DFT results

## alpha-quartz SiO2 (P3221), Ag on Si's site, net spin 1 μB at charge -2 and 0 μB at charge -3, in a metastable form at charge -2
DD-r2SCAN results
remark: an unsure charge correction; one vibration describes it poorly; such values missed their lab check
Huang Rhys factor (charge -2, from the geometry of charge -3): 100
effective phonon energy (charge -2, along the -2/-3 configuration coordinate): 16 meV
Huang Rhys factor (charge -3, from the geometry of charge -2): 47
effective phonon energy (charge -3, along the -2/-3 configuration coordinate): 26 meV
emission width at 0 K (electron capture at charge -2): 0.49 eV
emission width at 0 K (hole capture at charge -3): 0.51 eV

## zinc-blende GaAs (F-43m), pair made of a S-for-As substitution and the As vacancy, total spin moment of 0 μB in the +2 charge state and 1 μB in the +1 charge state
DFT-HSE06 results
remark: one charge is never the lowest (negative U); the pair isn't bound at some charges; one vibration describes it poorly; such values missed their lab check
Huang Rhys factor (charge +2, from the geometry of charge +1): 50
effective phonon energy (charge +2, along the +2/+1 configuration coordinate): 12 meV
Huang Rhys factor (charge +1, from the geometry of charge +2): 34
effective phonon energy (charge +1, along the +2/+1 configuration coordinate): 15 meV

## beta-Si₃N₄, pair made of a C-for-Si substitution and a Hf-for-Si substitution, total spin moment of 1 μB in the -1 charge state and 0 μB in the -2 charge state
DD-r2SCAN results
remark: it has rearranged away from the named sites; one vibration describes it poorly; such values missed their lab check
Huang Rhys factor (charge -1, from the geometry of charge -2): 42
effective phonon energy (charge -1, along the -1/-2 configuration coordinate): 74 meV
Huang Rhys factor (charge -2, from the geometry of charge -1): 33
effective phonon energy (charge -2, along the -1/-2 configuration coordinate): 54 meV
emission width at 0 K (electron capture at charge -1): 0.41 eV

## wurtzite AlN (P6₃mc), Sb-for-N substitution, net magnetization 1 μB (q = +5), 0 μB (q = +4), metastable geometry for q = +4
DD-r2SCAN results
remark: one charge is never the lowest (negative U); the spin is unsure; an unsure charge correction; one vibration describes it poorly; such values missed their lab check
Huang Rhys factor (charge +5, from the geometry of charge +4): 50
effective phonon energy (charge +5, along the +5/+4 configuration coordinate): 22 meV
Huang Rhys factor (charge +4, from the geometry of charge +5): 66
effective phonon energy (charge +4, along the +5/+4 configuration coordinate): 17 meV
emission width at 0 K (electron capture at charge +5): 0.41 eV